First-principles data

We ran LDA on r2SCAN+rVV10 geometries on the 180° domain wall on (010) in polar orthorhombic (Pca21) HfO2 (with the tetragonal pattern kept and the polar layers in register, at +2% biaxial strain across the polar axis) (remark: not checked against measurements; may be far too low, as this method favours a form midway through the step) and found that its domain-wall migration barrier for a one-step shift of the whole wall, with O staying in its cation tetrahedron is 142.7 mJ/m².